Ca2Pd2Cu in Fdd2, (100) surface, 9.6 Å film by DFT-r2SCAN → mean distance to the nearest neighbour 2.668 Å, distance between the film's outermost nuclei 8.771 Å, shortest distance between two atoms 2.465 Å
ordered In<sub>0.8</sub>Al<sub>0.2</sub>As<sub>0.6</sub>Sb<sub>0.4</sub> in R3m, (11-20) face, 4.4 Å film by DFT-r2SCAN → mean distance to the nearest neighbour 2.585 Å, distance between the film's outermost nuclei 3.184 Å, shortest distance between two atoms 2.396 Å
PtNi<sub>4</sub>CuAl<sub>4</sub> intermetallic in Amm2, (010) face, 5.7 Å film by DFT-r2SCAN → mean distance to the nearest neighbour 2.476 Å, distance between the film's outermost nuclei 4.111 Å, shortest distance between two atoms 2.407 Å
BaGa<sub>5</sub> intermetallic, film, in (10-10) orientation,, about 8 Å thick, with Al for the outermost Ga by DFT-PBEsol → mean distance to the nearest neighbour 2.769 Å, height between the outermost atoms 6.390 Å, distance from a replaced site to the nearest atom of the rest of the film 2.602 Å
magnesium lanthanum tin germanide (Mg<sub>2</sub>LaSnGe) in I4mm, (100) face, 6.6 Å film by DFT-PBEsol → mean distance to the nearest neighbour 2.821 Å, distance between the film's outermost nuclei 4.819 Å, shortest distance between two atoms 2.640 Å
ordered Sc<sub>0.5</sub>In<sub>0.5</sub>N in Pmma, (100) face, 11.3 Å film by DFT-r2SCAN → mean distance to the nearest neighbour 2.198 Å, distance between the film's outermost nuclei 9.665 Å, shortest distance between two atoms 2.081 Å
RbAuC2 in P4/mmm, (110) surface, 6.3 Å film by DFT-HSE06 → mean distance to the nearest neighbour 1.912 Å, distance between the film's outermost nuclei 3.209 Å, shortest distance between two atoms 1.236 Å
SrRh<sub>2</sub>Ga<sub>2</sub> intermetallic in P4/nmm, (100) face, 8.7 Å film by DFT-r2SCAN → mean distance to the nearest neighbour 2.580 Å, distance between the film's outermost nuclei 6.991 Å, shortest distance between two atoms 2.409 Å
ordered Sr<sub>0.2</sub>Ca<sub>0.8</sub>S in C2/m, (010) face, 8.1 Å film by DFT-HSE06 → mean distance to the nearest neighbour 2.739 Å, distance between the film's outermost nuclei 6.145 Å, shortest distance between two atoms 2.683 Å
gallium aluminum antimonide (Ga<sub>2</sub>AlSb<sub>3</sub>) in Cmc2<sub>1</sub>, (100) face, 13.0 Å film by DFT-HSE06 → mean distance to the nearest neighbour 2.640 Å, distance between the film's outermost nuclei 11.31 Å, shortest distance between two atoms 2.611 Å
Al3PAs2 in Cmc21, (100) surface, 11.9 Å film by DFT-HSE06 → mean distance to the nearest neighbour 2.388 Å, distance between the film's outermost nuclei 10.28 Å, shortest distance between two atoms 2.351 Å
thallium cadmium bromide (TlCdBr<sub>3</sub>) in Pnma, (010) face, 4.1 Å film by DFT-PBEsol → mean distance to the nearest neighbour 2.688 Å, distance between the film's outermost nuclei 3.354 Å, shortest distance between two atoms 2.561 Å
triclinic CuWO4 in P-1, (110) surface, 3.4 Å film by DFT-HSE06 (remark: not the ground state) → mean distance to the nearest neighbour 1.802 Å, distance between the film's outermost nuclei 4.075 Å, shortest distance between two atoms 1.689 Å
SrMgCu2Zn2 in P-3m1, (11-20) surface, 6.4 Å film by DFT-r2SCAN → mean distance to the nearest neighbour 2.635 Å, distance between the film's outermost nuclei 4.301 Å, shortest distance between two atoms 2.421 Å
PtAg<sub>2</sub>Cu<sub>3</sub> intermetallic in Pmmm, (110) face, 8.8 Å film by DFT-r2SCAN → mean distance to the nearest neighbour 2.570 Å, distance between the film's outermost nuclei 6.981 Å, shortest distance between two atoms 2.482 Å
Ba<sub>4</sub>Au<sub>3</sub> intermetallic in R-3m, (0001) face, 9.1 Å film by DFT-r2SCAN → mean distance to the nearest neighbour 3.393 Å, distance between the film's outermost nuclei 6.961 Å, shortest distance between two atoms 3.359 Å
Y<sub>3</sub>Te<sub>2</sub>Se in I4/mmm, (110) face, 8.9 Å film by DFT-r2SCAN → mean distance to the nearest neighbour 2.861 Å, distance between the film's outermost nuclei 6.579 Å, shortest distance between two atoms 2.699 Å
MnFe2Co8Ni in Cmm2, (010) surface, 15.7 Å film by DFT-PBEsol → mean distance to the nearest neighbour 2.422 Å, distance between the film's outermost nuclei 14.18 Å, shortest distance between two atoms 2.403 Å
hafnium iridium gallium germanide (Hf<sub>3</sub>Ir<sub>3</sub>GaGe<sub>2</sub>) in P-62m, (10-10) face, 16.9 Å film by DFT-r2SCAN → mean distance to the nearest neighbour 2.595 Å, distance between the film's outermost nuclei 15.77 Å, shortest distance between two atoms 2.467 Å
AgSeO3 in P21/m, sheet, 1 layer by r²SCAN+D3(BJ) → mean distance to the nearest neighbour 1.795 Å, height between the outermost atoms 4.844 Å, lattice constant a 3.509 Å, lattice constant b 5.398 Å
beta-iron monoboride in Pnma, (001) face, 5.9 Å film by DFT-PBEsol → mean distance to the nearest neighbour 1.894 Å, distance between the film's outermost nuclei 4.898 Å, shortest distance between two atoms 1.678 Å
Sb<sub>6</sub>S<sub>2</sub>Te<sub>7</sub> in C2/m, (100) face, 8.3 Å film by DFT-HSE06 → mean distance to the nearest neighbour 2.677 Å, distance between the film's outermost nuclei 7.319 Å, shortest distance between two atoms 2.446 Å
CaScPt<sub>2</sub>Al intermetallic in I-4m2, (100) face, 6.2 Å film by DFT-r2SCAN → mean distance to the nearest neighbour 2.631 Å, distance between the film's outermost nuclei 4.316 Å, shortest distance between two atoms 2.477 Å
CaLa<sub>2</sub>Pt<sub>2</sub> intermetallic in P4/mbm, (100) face, 11.9 Å film by DFT-r2SCAN → mean distance to the nearest neighbour 2.921 Å, distance between the film's outermost nuclei 10.55 Å, shortest distance between two atoms 2.852 Å
titanium molybdenum carbide (Ti<sub>2</sub>MoC<sub>3</sub>) in Pnma, (001) face, 13.7 Å film by DFT-r2SCAN → mean distance to the nearest neighbour 2.094 Å, distance between the film's outermost nuclei 12.37 Å, shortest distance between two atoms 1.984 Å
CaMg<sub>2</sub>Ir intermetallic in Cmcm, (001) face, 12.0 Å film by DFT-r2SCAN → mean distance to the nearest neighbour 2.747 Å, distance between the film's outermost nuclei 10.94 Å, shortest distance between two atoms 2.661 Å
TiSi<sub>2</sub>C<sub>3</sub> in P3m1, (11-20) face, 4.7 Å film by DFT-r2SCAN → mean distance to the nearest neighbour 1.848 Å, distance between the film's outermost nuclei 3.400 Å, shortest distance between two atoms 1.786 Å
CoAsO4 in C2/m, sheet, 1 layer by HSE06+D3 → mean distance to the nearest neighbour 1.838 Å, height between the outermost atoms 1.947 Å, lattice constant a 2.813 Å, lattice constant b 4.827 Å
scandium aluminum oxide (Sc<sub>6</sub>Al<sub>2</sub>O) in Fm-3m, (111) face, 5.1 Å film by DFT-r2SCAN → mean distance to the nearest neighbour 2.389 Å, distance between the film's outermost nuclei 2.665 Å, shortest distance between two atoms 2.208 Å
ordered Cd<sub>0.2</sub>Zn<sub>0.8</sub>Se<sub>0.4</sub>Te<sub>0.6</sub> in Cm, (010) face, 4.2 Å film by DFT-HSE06 → mean distance to the nearest neighbour 2.490 Å, distance between the film's outermost nuclei 3.168 Å, shortest distance between two atoms 2.380 Å
ordered Cs<sub>0.2</sub>Rb<sub>0.8</sub>F in C2/m, (100) face, 5.8 Å film by DFT-HSE06 → mean distance to the nearest neighbour 2.581 Å, distance between the film's outermost nuclei 4.139 Å, shortest distance between two atoms 2.539 Å
ordered SrMg<sub>0.5</sub>Zn<sub>0.5</sub> in P4/mmm, (110) face, 5.5 Å film by DFT-r2SCAN → mean distance to the nearest neighbour 3.225 Å, distance between the film's outermost nuclei 3.106 Å, shortest distance between two atoms 3.184 Å